a free-standing (101) film of 8 cation layers cut from polar orthorhombic (Pca21) Hf0.5Zr0.5O2, polar axis c, Hf and Zr in alternate planes, at -3% biaxial strain, bare | r2SCAN+rVV10 (remark: not checked against measurements; it may have no barrier to the lower form; only metastable) | mean bond length in cation layer 7 (counted from the polarization's positive face): 2.094 Å | mean bond length in cation layer 8 (counted from the polarization's positive face): 2.061 Å